Simulation summary

When caesium sulphide (P42/mnm) is calculated with r2SCAN+rVV10, the ρ_calc is 3.10 g/cm3, the energy relative to competing phases is 162 meV/atom and the cohesive energy is 2.66 eV atom⁻¹. In experiments on Cs2S (Pnma), the density is 4.15 g/cm³ (pycnometric) and the cohesive energy is 2.74 eV per atom (heats of formation).